First-principles data

orthorhombic ZnGeN2 (Pna21) was studied in PBEsol+D3 (remark: doubtful: it includes the strain energy of another functional's geometry), where its enthalpy of formation equals -0.50 eV per atom.
tetragonal Ba₂S₃ (I4₁md) was studied in HSE06, where its calculated Eg^dir equals 2.632 eV.